DFT results

Calculations on a sheet of SnSb2Te4 (space group R-3m) (2 layers) with rev-vdW-DF2 yield an electron affinity of 4.52 eV.
Calculations on the (110) surface of zinc-blende InSb (space group F-43m) (6.9 Å film) with HSE06 yield an electron affinity of 4.26 eV. As measured, it has an electron affinity of 4.59 eV (single crystal, (110) face, photoelectric threshold minus gap).
Calculations on a (100)-oriented surface of rutile germanium(IV) oxide (space group No. 136) (11.1 Å film) with HSE06 yield an electron affinity of 5.94 eV.
With PBE+D3(BJ), we obtain for an atomically thin sheet of rhombohedral bismuth(III) iodide (1 layer) an electron affinity of 3.89 eV.
Calculations on the (11-20) surface of InGa4P5 (space group R3m) (7.8 Å film) with LAK yield an electron affinity of 3.96 eV.
With PBE+D3(BJ), we obtain for an atomically thin sheet of MoSeTe (space group No. 8) (2 layers) (remark: doubtful) an electron affinity of 3.81 eV.
With PBEsol, we obtain for a (112̄0)-oriented surface of ordered Sc₀.₅In₀.₅N (space group No. 156) (7.1 Å film) an electron affinity of 3.31 eV.
With WC, we obtain for a (100)-oriented surface of CuLiO₂ (space group No. 12) (10.0 Å film) an electron affinity of 5.83 eV.
Calculations on a (112̄0)-oriented surface of HfAl₂PbO₆ (space group No. 164) (5.2 Å film) with LDA yield an electron affinity of 3.08 eV.
With PBE0@PBE, we obtain for a (001)-oriented surface of t-lanthanum orthoniobate (11.5 Å film) an electron affinity of 1.77 eV.
With LDA, we obtain for the (11-20) surface of wurtzite CdSe (space group P63mc) (4.3 Å film) an electron affinity of 4.07 eV. When CdSe (wurtzite, P63mc) is measured, the electron affinity is 4.95 eV (300 K).
With PBE, we obtain for a (001)-oriented surface of Al₂Ge₂O₇ (space group No. 15) (9.1 Å film) an electron affinity of 4.47 eV.
With vdW-DF-cx, we obtain for an atomically thin sheet of 2H-WSSe (space group No. 186) (1 layer) (remark: doubtful) an electron affinity of 3.51 eV.
Calculations on a sheet of In2SeS (space group R3m) (1 layer) with LDA (remark: doubtful) yield an electron affinity of 4.76 eV.
Calculations on a (010)-oriented surface of alpha-plumbous fluoride (space group No. 62) (5.8 Å film) with PBEsol yield an electron affinity of 1.78 eV.
Calculations on a (001)-oriented surface of niningerite (magnesium monosulfide) (10.4 Å film) with WC yield an electron affinity of 2.62 eV.
With r2SCAN, we obtain for the (010) surface of Cu2SnS3 (space group Cc) (11.3 Å film) an electron affinity of 4.65 eV.
With PBE, we obtain for a (112̄0)-oriented surface of BiNbLi₂O₆ (space group No. 148) (7.8 Å film) an electron affinity of 5.90 eV.
Calculations on a (010)-oriented surface of Be₃MgO₄ (space group No. 8) (4.3 Å film) with PBE0@PBE yield an electron affinity of 1.54 eV.
Calculations on the (0001) surface of alpha-Ga2O3 (space group R-3c) (6.7 Å film) with HSE06@PBE yield an electron affinity of 3.63 eV. Experimentally, Ga2O3 (C2/m) has an electron affinity of 4 eV.
With RPBE, we obtain for a (110)-oriented surface of sinoite (disilicon dinitride oxide) (14.2 Å film) an electron affinity of 2.89 eV.
Calculations on the (001) surface of beta-Ag2Te (space group P21/c) (3.8 Å film) with HSE06 yield an electron affinity of 3.47 eV.
Calculations on an atomically thin sheet of BiSbI₆ (space group No. 149) (1 layer) with LDA yield an electron affinity of 4.24 eV.
Calculations on the (11-20) surface of BaHgO2 (space group R-3m) (4.2 Å film) with HSE06@PBE yield an electron affinity of 1.68 eV.
Calculations on an atomically thin sheet of boron monoarsenide (space group No. 156) (3 layers) with PW91 yield an electron affinity of 4.43 eV.
Calculations on a film, in (001) orientation, of ordered Mg₀.₅Zn₀.₅O (about 11 Å thick) with MS2 yield an electron affinity of 2.99 eV.
Calculations on a (112̄0)-oriented surface of ZnCdSeTe (space group No. 160) (6.4 Å film) with WC yield an electron affinity of 3.95 eV.
Calculations on an atomically thin sheet of aluminium monoselenide (space group No. 12) (5 layers) with r²SCAN+D3(BJ) yield an electron affinity of 3.47 eV.
With PBE0@PBE, we obtain for a (100)-oriented surface of ordered Ge₀.₅Si₀.₅O₂ (space group No. 113) (8.5 Å film) an electron affinity of 4.36 eV.
With LDA, we obtain for a neutral Se-site vacancy in a sheet of gallium monoselenide (under -0.8% of biaxial strain in its plane, 36-atom cell) an electron affinity of 4.70 eV.
With PBE, we obtain for a (112̄0)-oriented surface of CaKCO₃F (space group No. 187) (12.9 Å film) an electron affinity of 1.78 eV.
Calculations on a (010)-oriented surface of ordered Mg₀.₂₅Cd₀.₇₅O (space group No. 38) (8.6 Å film) with r2SCAN yield an electron affinity of 4.37 eV.